crystal	system	theory	remark	result
bare GaAs (001) slab with a c(4×4)β surface reconstruction	reaction AsH2C(CH3)3(g) → AsHC(CH3)3* + H* (dissociative adsorption) at the two atoms of one dimer (bare As and bare As), middle dimer in its block, cell area 1.28 nm²	r2SCAN+rVV10	-	zero-point energy correction to the activation energy from the adsorbed state -0.10 eV; zero-point vibrational contribution to the energy of the activated complex, relative to the separated reactants -0.10 eV; ZPE(adsorbed state before reaction) − ZPE(separated reactants) 0.00 eV
α-AlF3(01-12) at its sixfold site	ligand transfer F* + AlCl(CH3)2 → CH3* + AlFCl(CH3), which hands CH3 to a top Al atom (originally bonded to 6 F; already with 1 CH3 in place of as many F), 1.92 nm² cell	r2SCAN+rVV10	-	zero-point correction to the activation barrier from the adsorbed state -0.03 eV; zero-point contribution to the energy of the transition state above the separated reactants 0.01 eV; ZPE correction to E_ads before reaction 0.04 eV
α-cristobalite SiO2(101) with 4.9 single silanols per nm²	reaction O-GeMe3* + O3 → O-GeMe2(OOOMe)* (oxidant's insertion; following O-H* + GeMe4 → O-GeMe3* + CH4; the grafted Ge is bonded to one O of the surface), 1.63 nm² cell	r2SCAN+rVV10	-	zero-point energy correction to the activation energy from the adsorbed state -0.01 eV; zero-point vibrational contribution to the energy of the activated complex, relative to the separated reactants 0.01 eV; ZPE(adsorbed state before reaction) − ZPE(separated reactants) 0.02 eV; ZPE(product) − ZPE(separated reactants) 0.16 eV
clean GaP(001)-2×4 with mixed dimers	reaction Sb(CH3)3(g) → Sb(CH3)2* + CH3* (dissociative adsorption; Sb(CH3)2 goes to the P atom and CH3 to the Ga atom) at the two atoms of one dimer (bare Ga and bare P), 2.36 nm² cell	r2SCAN+rVV10	-	zero-point energy correction to the activation barrier from the adsorbed state -0.05 eV; zero-point correction to E_TS − E(separated reactants) -0.03 eV; change in zero-point energy upon adsorption, before any reaction 0.02 eV; ZPVE correction to the reaction energy from separated reactants to the product 0.01 eV
hydroxylated α-Al2O3(0001), with 15.3 bridging OH per nm²	reaction O-Ti(OiPr)3* + H2O → O-Ti(OH)(OiPr)2* + iPrOH (co-reactant's ligand exchange; following O-H* + Ti(OiPr)4 → O-Ti(OiPr)3* + iPrOH; the grafted Ti is bonded to one O and two OH of the surface), 1.37 nm² cell	r2SCAN+rVV10	-	zero-point energy correction to the activation barrier from the adsorbed state -0.07 eV; zero-point correction to E_TS − E(separated reactants) 0.04 eV; change in zero-point energy upon adsorption, before any reaction 0.11 eV; ZPE correction to the reaction energy from separated reactants to separated products 0.07 eV
bare Al(111)	reaction B2H6 → H* + B2H5* (dissociative adsorption), 1.10 nm² cell	r2SCAN+rVV10	-	zero-point energy correction to the activation energy from the adsorbed state -0.18 eV; zero-point vibrational contribution to the energy of the activated complex, relative to the separated reactants -0.16 eV; ZPE(adsorbed state before reaction) − ZPE(separated reactants) 0.02 eV; ZPE(product) − ZPE(separated reactants) -0.10 eV
amorphous Si2N2O surface with 1.7 NH2/nm², 3.4 OH/nm² and 3.4 NH/nm²	etch step (*N)(*O)2Si(NH2) + HF(g) + NH3(g) → (*O)2SiF(NH2) + *NH + NH3(g) (HF breaking the Si-N back bond, with NH3 as the proton's relay), attack on the 1.72 Å bond of the Si with pre-reaction bonds to O (1.63, 1.64 Å) and N (1.71, 1.72 Å), in a cell of 1.18 nm²	r2SCAN+rVV10	a proton is already shared or passed in the adsorbed state; one patch of a glass that a learned potential made; one site of one small amorphous model; other bonds change too; the surface is metastable, as it has a lower form	ZPE correction to the activation energy from the adsorbed state -0.10 eV; zero-point contribution to the pre-reaction co-adsorption energy of the two molecules 0.24 eV
Cl-covered Ge(001)-2×1	reaction H(g) + Cl* → HCl(g) (abstraction by a radical) at a surface Sn atom next to Ge, 2.56 nm² cell	r2SCAN+rVV10	-	zero-point energy correction to the activation energy from the adsorbed state -0.02 eV; zero-point vibrational contribution to the energy of the activated complex, relative to the separated reactants 0.01 eV; ZPE(adsorbed state before reaction) − ZPE(separated reactants) 0.03 eV; ZPE correction to the reaction energy, separated reactants → separated products 0.15 eV